Relaxed structures from a DFT study of Be on Ga's site at the Ga core of the 90° Shockley partial in GaSb (F-43m)

They can include metastable forms and reference structures, such as a clean host or a free molecule. Learned potentials proposed many of the starting structures, and made any amorphous part.

The defect in the dipole's cell (BeGa287Sb288, charge +1), relaxed in r2SCAN:
576
Lattice="21.2393 -21.3152 0.0118 23.7565 21.3152 -0.032 0 0 17.3492" pbc="T T T"
Ga 19.484 -13.749 0.005
Sb 11.88 -11.101 0.015
Sb 19.442 -11.087 0.008
Ga 21.952 -10.206 0.005
Sb 29.426 -7.567 0
Sb 21.981 -7.546 0.012
Ga 24.489 -6.656 0.008
Ga 31.916 -6.701 0.022
Ga 9.301 -6.633 0.005
Ga 16.979 -6.647 0.004
Sb 31.963 -4.051 0.02
Sb 17.099 -3.984 0.002
Sb 24.606 -3.996 0.011
Ga 19.651 -3.106 0.009
Ga 27.116 -3.099 0.001
Sb 19.995 -0.458 0.01
Sb 3.841 -0.438 0.019
Ga 8.59 0.496 0.004
Ga 22.513 0.459 -0.009
Sb 22.852 3.105 0.008
Sb 38.353 3.064 -0.003
Sb 15.533 3.247 0.035
Ga 25.378 4.012 0.002
Ga 40.85 4.019 -0.022
Ga 18.012 4.067 0.026
Sb 33.096 6.6 0.019
Sb 18.074 6.698 0.02
Sb 25.5 6.668 0.001
Ga 28.022 7.547 0.001
Ga 35.627 7.518 -0.012
Ga 13.142 7.579 -0.001
Ga 20.559 7.573 0.007
Sb 13.128 10.201 -0.004
Sb 20.581 10.219 0.006
Sb 28.063 10.211 -0.006
Ga 15.615 11.058 0.036
Ga 23.067 11.115 -0.007
Ga 30.581 11.092 0.005
Sb 23.03 13.77 -0.015
Sb 30.554 13.763 -0.014
Ga 18.057 14.579 -0.015
Ga 25.523 14.662 -0.022
Ga 20.405 18.185 -0.026
Ga 33.072 3.907 0.067
Sb 15.585 13.692 0.072
Ga 34.464 -3.26 0.189
Ga 14.946 0.691 0.385
Sb 34.983 -0.681 0.692
Ga 12.698 0.676 1.475
Sb 37.624 -0.655 1.909
Sb 13.245 -3.885 2.034
Ga 13.176 -6.571 2.106
Sb 31.097 -0.499 2.126
Ga 26.272 0.459 2.099
Ga 42.534 0.474 2.111
Sb 11.891 3.166 2.081
Ga 7.026 4.068 2.122
Sb 36.885 6.567 2.15
Ga 9.412 7.61 2.117
Sb 21.661 17.294 2.139
Ga 24.13 18.2 2.129
Sb 23.806 20.861 2.11
Sb 18.396 -18.191 2.163
Ga 20.886 -17.292 2.163
Sb 20.755 -14.64 2.166
Sb 28.19 -14.612 2.15
Ga 15.657 -13.797 2.173
Ga 23.248 -13.755 2.162
Sb 15.65 -11.108 2.17
Sb 23.201 -11.1 2.168
Sb 30.626 -11.083 2.156
Ga 33.126 -10.275 2.172
Ga 10.621 -10.168 2.187
Ga 18.173 -10.208 2.179
Ga 25.69 -10.206 2.169
Sb 33.113 -7.652 2.173
Sb 25.712 -7.554 2.174
Sb 10.633 -7.469 2.172
Sb 18.208 -7.534 2.19
Ga 20.736 -6.658 2.183
Ga 28.206 -6.675 2.166
Sb 5.46 -3.968 2.179
Sb 20.859 -3.994 2.193
Sb 28.298 -4.018 2.169
Ga 38.004 -3.268 2.164
Ga 30.792 -3.156 2.192
Ga 23.387 -3.094 2.177
Ga 7.968 -3.023 2.207
Ga 15.868 -3.048 2.157
Sb 23.718 -0.445 2.16
Ga 5.09 0.462 2.206
Ga 18.913 0.451 2.221
Sb 4.598 3.103 2.152
Sb 19.158 3.106 2.193
Sb 26.633 3.105 2.158
Ga 36.935 3.858 2.16
Ga 21.653 4.007 2.183
Ga 29.205 3.966 2.162
Ga 14.299 4.168 2.163
Sb 29.295 6.64 2.161
Sb 21.768 6.661 2.176
Sb 14.361 6.774 2.189
Ga 31.84 7.501 2.201
Ga 16.857 7.574 2.189
Ga 24.266 7.566 2.17
Sb 16.861 10.204 2.198
Sb 24.308 10.225 2.165
Sb 31.867 10.196 2.172
Ga 19.338 11.096 2.175
Ga 26.813 11.118 2.161
Sb 19.296 13.741 2.169
Sb 26.79 13.781 2.152
Ga 21.77 14.642 2.155
Ga 29.298 14.682 2.157
Ga 35.588 -6.808 2.281
Sb 7.686 -0.352 2.344
Sb 16.423 -0.432 2.265
Sb 34.287 3.007 2.289
Sb 35.56 -4.179 2.378
Ga 33.545 0.443 2.61
Sb 12.708 -0.399 3.949
Ga 12.075 -2.993 4.242
Sb 41.238 -0.461 4.217
Ga 29.863 0.446 4.247
Ga 38.661 0.454 4.187
Sb 22.13 -18.201 4.333
Ga 24.602 -17.299 4.334
Sb 24.48 -14.652 4.334
Sb 16.972 -14.649 4.335
Ga 19.484 -13.759 4.334
Ga 26.955 -13.759 4.333
Sb 11.88 -11.111 4.349
Sb 19.446 -11.098 4.34
Sb 26.904 -11.116 4.337
Ga 14.393 -10.167 4.331
Ga 21.955 -10.214 4.339
Ga 29.383 -10.242 4.329
Sb 21.985 -7.555 4.345
Sb 29.378 -7.613 4.338
Sb 14.411 -7.474 4.314
Ga 31.878 -6.844 4.341
Ga 24.488 -6.659 4.342
Ga 9.386 -6.504 4.347
Sb 31.878 -4.229 4.336
Sb 24.602 -4.002 4.342
Sb 9.409 -3.79 4.344
Ga 4.114 -3.117 4.332
Ga 27.108 -3.111 4.336
Sb 3.759 -0.458 4.303
Sb 27.373 -0.456 4.312
Ga 1.251 0.462 4.296
Sb 15.447 3.105 4.299
Sb 22.871 3.106 4.346
Sb 38.324 3.096 4.31
Sb 8.207 3.238 4.316
Ga 25.397 4.008 4.332
Ga 40.848 4.006 4.294
Ga 10.666 4.134 4.256
Sb 25.517 6.671 4.332
Sb 10.659 6.756 4.266
Ga 20.53 7.537 4.342
Ga 35.628 7.503 4.329
Ga 28.04 7.561 4.326
Sb 20.564 10.188 4.337
Sb 28.089 10.234 4.323
Ga 23.05 11.095 4.334
Ga 30.612 11.14 4.33
Sb 23.013 13.751 4.325
Sb 30.62 13.83 4.318
Ga 18.057 14.601 4.346
Ga 25.503 14.642 4.316
Sb 25.387 17.298 4.303
Ga 20.414 18.202 4.301
Ga 16.956 -6.612 4.36
Sb 39.221 -4.068 4.356
Sb 17.047 -3.939 4.379
Ga 19.621 -3.086 4.362
Sb 19.991 -0.441 4.442
Ga 15.186 0.433 4.426
Ga 22.54 0.456 4.372
Sb 30.431 3.061 4.359
Ga 17.931 3.992 4.352
Sb 18.042 6.644 4.354
Sb 33.091 6.589 4.402
Ga 13.132 7.615 4.352
Sb 13.121 10.234 4.351
Ga 15.623 11.041 4.374
Sb 15.605 13.666 4.411
Ga 34.288 -3.286 4.544
Ga 33.055 3.894 4.464
Ga 8.799 0.671 4.633
Sb 33.797 -0.693 5.067
Ga 11.061 0.659 5.699
Sb 31.146 -0.67 6.266
Sb 37.673 -0.502 6.422
Ga 42.486 0.458 6.397
Sb 11.82 3.142 6.386
Ga 9.421 7.59 6.448
Sb 23.788 20.865 6.424
Sb 18.363 -18.203 6.5
Ga 20.86 -17.304 6.502
Sb 20.739 -14.649 6.508
Sb 28.185 -14.607 6.515
Ga 23.234 -13.764 6.506
Ga 15.705 -13.744 6.506
Sb 15.673 -11.072 6.497
Sb 23.187 -11.109 6.512
Sb 30.629 -11.093 6.494
Ga 10.621 -10.173 6.516
Ga 18.195 -10.196 6.509
Ga 25.677 -10.22 6.507
Ga 33.117 -10.243 6.53
Sb 25.694 -7.571 6.514
Sb 33.109 -7.619 6.537
Sb 10.63 -7.475 6.515
Sb 18.226 -7.533 6.512
Ga 20.751 -6.657 6.515
Ga 28.187 -6.712 6.513
Ga 13.164 -6.559 6.501
Sb 28.249 -4.069 6.513
Sb 5.424 -4.008 6.491
Sb 20.872 -3.999 6.518
Sb 13.213 -3.867 6.499
Ga 30.739 -3.271 6.486
Ga 37.966 -3.167 6.505
Ga 23.399 -3.1 6.515
Ga 7.915 -3.05 6.486
Sb 23.738 -0.452 6.536
Sb 7.326 -0.432 6.534
Ga 4.847 0.456 6.509
Ga 26.249 0.477 6.506
Sb 4.59 3.117 6.492
Sb 19.129 3.094 6.522
Sb 26.614 3.119 6.512
Ga 14.304 4.011 6.477
Ga 21.64 3.991 6.511
Ga 29.166 4.003 6.499
Ga 37.044 3.986 6.518
Ga 7.031 4.075 6.508
Sb 14.333 6.659 6.496
Sb 21.759 6.65 6.51
Sb 29.279 6.666 6.505
Sb 36.952 6.654 6.495
Ga 16.82 7.531 6.521
Ga 24.262 7.548 6.501
Ga 31.817 7.54 6.537
Sb 16.844 10.171 6.54
Sb 24.302 10.207 6.499
Sb 31.859 10.221 6.508
Ga 19.328 11.06 6.506
Ga 26.807 11.094 6.492
Sb 19.299 13.705 6.499
Sb 26.774 13.756 6.483
Ga 21.762 14.642 6.491
Ga 29.278 14.648 6.479
Sb 21.654 17.3 6.477
Ga 24.124 18.204 6.47
Ga 35.597 -6.798 6.584
Sb 35.569 -4.168 6.649
Ga 15.808 -3.013 6.57
Ga 18.687 0.454 6.605
Sb 34.523 3.061 6.632
Sb 16.09 -0.356 6.765
Ga 35.244 0.489 6.94
Sb 11.024 -0.417 8.202
Ga 30.132 0.45 8.549
Ga 38.908 0.435 8.544
Ga 10.664 4.106 8.547
Ga 11.697 -3.006 8.561
Sb 27.545 -0.458 8.605
Sb 41.393 -0.466 8.611
Sb 8.254 3.119 8.647
Sb 30.471 3.091 8.638
Sb 10.644 6.727 8.613
Sb 25.399 17.305 8.64
Ga 20.405 18.183 8.649
Sb 22.12 -18.204 8.671
Ga 24.596 -17.304 8.672
Sb 16.975 -14.639 8.679
Sb 24.485 -14.65 8.674
Ga 19.484 -13.749 8.681
Ga 26.953 -13.723 8.676
Sb 11.881 -11.102 8.687
Sb 19.442 -11.087 8.684
Sb 26.919 -11.081 8.679
Ga 14.402 -10.191 8.671
Ga 21.951 -10.206 8.682
Ga 29.412 -10.216 8.67
Sb 29.426 -7.569 8.681
Sb 14.437 -7.509 8.651
Sb 21.981 -7.546 8.689
Ga 24.488 -6.656 8.685
Ga 31.916 -6.701 8.699
Ga 9.296 -6.627 8.68
Ga 16.978 -6.646 8.686
Sb 31.965 -4.051 8.695
Sb 39.209 -4.1 8.65
Sb 9.199 -3.96 8.675
Sb 17.093 -3.984 8.691
Sb 24.606 -3.995 8.688
Ga 4.135 -3.115 8.67
Ga 19.646 -3.107 8.693
Ga 27.117 -3.098 8.678
Sb 3.723 -0.463 8.698
Sb 19.984 -0.458 8.716
Ga 8.548 0.444 8.686
Ga 1.198 0.451 8.669
Ga 22.505 0.457 8.684
Sb 22.849 3.102 8.686
Sb 38.353 3.062 8.672
Sb 15.517 3.234 8.688
Ga 33.074 3.907 8.741
Ga 25.376 4.009 8.68
Ga 40.85 4.017 8.655
Ga 17.998 4.057 8.688
Sb 33.097 6.6 8.693
Sb 18.065 6.689 8.69
Sb 25.498 6.666 8.676
Ga 28.021 7.544 8.676
Ga 35.628 7.518 8.661
Ga 13.131 7.563 8.655
Ga 20.551 7.565 8.679
Sb 13.125 10.189 8.665
Sb 20.573 10.211 8.68
Sb 28.061 10.207 8.669
Ga 15.61 11.051 8.706
Ga 23.06 11.106 8.667
Ga 30.579 11.09 8.679
Sb 15.583 13.686 8.745
Sb 23.019 13.76 8.66
Sb 30.55 13.76 8.658
Ga 18.055 14.576 8.659
Ga 25.509 14.649 8.653
Ga 34.466 -3.26 8.864
Ga 14.961 0.671 9.029
Sb 34.988 -0.681 9.366
Ga 12.634 0.726 9.942
Sb 37.628 -0.657 10.585
Sb 13.201 -3.84 10.703
Sb 11.901 3.191 10.673
Sb 18.391 -18.194 10.843
Ga 20.88 -17.293 10.844
Sb 20.753 -14.641 10.844
Sb 28.188 -14.632 10.827
Ga 15.657 -13.798 10.848
Ga 23.245 -13.756 10.843
Sb 15.65 -11.109 10.844
Sb 23.2 -11.101 10.846
Sb 30.63 -11.113 10.834
Ga 33.124 -10.286 10.842
Ga 25.688 -10.204 10.848
Sb 33.112 -7.661 10.846
Sb 10.631 -7.475 10.84
Ga 28.207 -6.675 10.845
Ga 13.162 -6.541 10.781
Sb 28.3 -4.019 10.845
Ga 38.005 -3.272 10.839
Ga 15.835 -3.053 10.838
Sb 31.101 -0.499 10.8
Sb 23.72 -0.445 10.842
Ga 4.997 0.443 10.839
Ga 26.273 0.46 10.778
Ga 42.518 0.47 10.803
Sb 4.602 3.099 10.821
Sb 26.633 3.105 10.835
Ga 36.936 3.857 10.834
Ga 7.047 4.046 10.812
Ga 29.206 3.966 10.837
Ga 14.31 4.176 10.818
Sb 29.294 6.639 10.836
Sb 36.885 6.566 10.824
Sb 21.76 6.655 10.849
Ga 9.416 7.572 10.789
Ga 24.26 7.559 10.844
Sb 24.301 10.217 10.839
Sb 31.867 10.195 10.846
Ga 19.334 11.093 10.849
Ga 26.806 11.108 10.835
Sb 19.292 13.737 10.844
Sb 26.778 13.768 10.826
Ga 21.766 14.638 10.831
Ga 29.284 14.665 10.827
Sb 21.654 17.29 10.816
Ga 24.122 18.195 10.81
Sb 23.784 20.855 10.816
Ga 10.622 -10.173 10.858
Ga 18.173 -10.209 10.856
Sb 25.713 -7.552 10.85
Sb 18.208 -7.535 10.869
Ga 20.737 -6.659 10.86
Sb 5.434 -3.989 10.851
Sb 20.859 -3.995 10.872
Ga 30.794 -3.156 10.867
Ga 23.388 -3.095 10.854
Ga 7.929 -3.04 10.874
Ga 18.86 0.453 10.917
Sb 19.139 3.104 10.864
Ga 21.641 4.001 10.858
Sb 14.357 6.778 10.852
Ga 31.84 7.5 10.875
Ga 16.854 7.573 10.86
Sb 16.857 10.201 10.87
Ga 35.586 -6.814 10.955
Sb 7.565 -0.387 10.97
Sb 16.348 -0.431 10.973
Sb 34.288 3.007 10.963
Sb 35.56 -4.183 11.052
Ga 33.548 0.443 11.284
Sb 12.458 -0.351 12.565
Ga 12.009 -2.988 12.927
Sb 41.23 -0.465 12.907
Ga 29.868 0.446 12.92
Ga 38.655 0.451 12.868
Ga 10.677 4.017 12.878
Sb 10.644 6.669 12.942
Sb 22.135 -18.203 13.01
Ga 24.613 -17.31 13.006
Sb 16.971 -14.652 13.01
Sb 24.484 -14.66 13.01
Ga 19.482 -13.762 13.011
Ga 26.958 -13.764 13.004
Sb 11.88 -11.112 13.021
Sb 19.446 -11.101 13.015
Sb 26.906 -11.121 13.011
Ga 29.388 -10.255 13.002
Ga 14.39 -10.164 13.001
Ga 21.954 -10.217 13.015
Sb 21.986 -7.558 13.019
Sb 29.38 -7.624 13.012
Sb 14.407 -7.467 12.979
Ga 31.879 -6.85 13.014
Ga 24.489 -6.659 13.017
Ga 16.953 -6.611 13.035
Ga 9.376 -6.532 13.014
Sb 31.879 -4.234 13.01
Sb 39.217 -4.074 13.033
Sb 24.605 -4.003 13.016
Sb 9.38 -3.829 13.001
Ga 4.114 -3.117 13.01
Ga 19.614 -3.086 13.036
Ga 27.11 -3.109 13.01
Sb 3.77 -0.458 13
Sb 27.38 -0.455 12.985
Ga 1.259 0.461 12.99
Ga 22.527 0.455 13.047
Be 8.106 0.708 13.028
Sb 8.22 3.1 12.977
Sb 15.422 3.114 12.972
Sb 22.864 3.104 13.02
Sb 30.433 3.061 13.034
Sb 38.322 3.095 12.987
Ga 17.924 3.987 13.028
Ga 25.392 4.006 13.006
Ga 40.845 4.004 12.972
Sb 18.035 6.642 13.027
Sb 25.513 6.669 13.006
Ga 20.527 7.534 13.016
Ga 35.628 7.502 13.003
Ga 13.11 7.584 13.018
Ga 28.037 7.557 13
Sb 13.108 10.211 13.023
Sb 20.562 10.186 13.012
Sb 28.085 10.229 12.997
Ga 15.612 11.026 13.047
Ga 23.048 11.093 13.008
Ga 30.607 11.132 13.004
Sb 23.013 13.749 13
Sb 30.61 13.819 12.989
Ga 18.051 14.594 13.022
Ga 25.502 14.641 12.992
Sb 25.387 17.296 12.98
Ga 20.41 18.198 12.981
Sb 17.038 -3.937 13.052
Sb 19.97 -0.439 13.121
Ga 15.038 0.452 13.098
Ga 33.056 3.894 13.139
Sb 33.091 6.589 13.076
Sb 15.599 13.655 13.085
Ga 34.288 -3.289 13.218
Sb 33.798 -0.696 13.741
Ga 11.746 0.703 14.849
Sb 31.148 -0.671 14.939
Ga 7.942 -3.042 15.144
Sb 37.665 -0.504 15.1
Sb 7.551 -0.385 15.095
Ga 42.494 0.458 15.081
Sb 11.874 3.29 15.116
Ga 7.061 4.056 15.144
Ga 9.43 7.565 15.121
Ga 24.132 18.207 15.148
Sb 23.804 20.868 15.115
Sb 18.366 -18.203 15.176
Ga 20.864 -17.306 15.176
Sb 20.741 -14.651 15.183
Sb 28.196 -14.625 15.178
Ga 23.237 -13.769 15.18
Ga 15.704 -13.745 15.178
Sb 15.672 -11.074 15.166
Sb 23.189 -11.113 15.186
Sb 30.636 -11.112 15.164
Ga 10.621 -10.18 15.191
Ga 18.194 -10.199 15.181
Ga 25.678 -10.221 15.178
Ga 33.118 -10.249 15.203
Sb 25.695 -7.572 15.187
Sb 33.108 -7.624 15.21
Sb 10.627 -7.483 15.185
Sb 18.227 -7.536 15.183
Ga 20.752 -6.659 15.186
Ga 28.188 -6.712 15.182
Ga 13.161 -6.569 15.168
Sb 28.25 -4.069 15.185
Sb 5.444 -3.991 15.167
Sb 20.874 -4.001 15.186
Sb 13.21 -3.873 15.154
Ga 30.74 -3.272 15.158
Ga 37.962 -3.169 15.18
Ga 23.401 -3.101 15.186
Ga 15.8 -3.003 15.24
Sb 23.744 -0.453 15.2
Ga 4.99 0.445 15.158
Ga 26.254 0.477 15.175
Sb 4.617 3.102 15.159
Sb 19.122 3.095 15.2
Sb 26.614 3.12 15.184
Ga 21.636 3.992 15.185
Ga 29.166 4.003 15.173
Ga 37.041 3.987 15.194
Ga 14.386 4.087 15.172
Sb 14.352 6.714 15.177
Sb 21.759 6.653 15.184
Sb 29.279 6.666 15.179
Sb 36.951 6.655 15.17
Ga 31.817 7.538 15.212
Ga 16.844 7.556 15.198
Ga 24.263 7.551 15.175
Sb 16.853 10.189 15.215
Sb 24.305 10.211 15.173
Sb 31.858 10.219 15.183
Ga 19.337 11.071 15.181
Ga 26.812 11.101 15.167
Sb 19.304 13.713 15.175
Sb 26.784 13.765 15.158
Ga 21.768 14.648 15.166
Ga 29.291 14.661 15.154
Sb 21.66 17.304 15.154
Ga 35.595 -6.801 15.259
Sb 35.566 -4.171 15.324
Ga 18.647 0.459 15.272
Sb 34.521 3.061 15.307
Sb 16.023 -0.337 15.429
Ga 35.239 0.489 15.616
Sb 11.087 -0.478 17.103
Ga 30.131 0.449 17.222
Ga 38.904 0.437 17.218
Sb 22.134 -18.205 17.34
Ga 24.611 -17.311 17.335
Sb 24.493 -14.655 17.344
Ga 26.959 -13.728 17.338
Sb 26.922 -11.085 17.346
Ga 14.403 -10.199 17.34
Ga 29.412 -10.213 17.331
Sb 14.442 -7.52 17.316
Sb 39.209 -4.097 17.325
Sb 9.209 -3.965 17.345
Ga 4.161 -3.099 17.347
Ga 11.736 -3.095 17.257
Sb 27.544 -0.458 17.277
Sb 41.387 -0.466 17.285
Ga 1.277 0.456 17.331
Sb 30.47 3.09 17.312
Sb 8.271 3.153 17.32
Ga 10.687 4.129 17.324
Sb 10.654 6.747 17.306
Sb 25.42 17.319 17.314
Sb 16.975 -14.637 17.352
